Calculated properties

r²SCAN run on (100) Ca₉Ge₂S₈ surface (space group Cm) (remark: may be polar) finished: specific surface energy = 0.45 J/m2